Simulation summary

1. substrate-free 1L-SnO with one adsorbed Ti atom: r²SCAN+rVV10 + SOC (remark: the same atoms are lower as another defect; such values missed their lab check) (1+/2+) double donor level above the valence band 0.59 eV, (1+/2+) double donor level below the conduction band 2.82 eV, defect level ε(+2/+1) with respect to the vacuum level -5.27 eV, (0/1+) donor level above the valence band 1.81 eV, (0/1+) donor level below the conduction band 1.60 eV, defect level ε(+1/0) with respect to the vacuum level -4.05 eV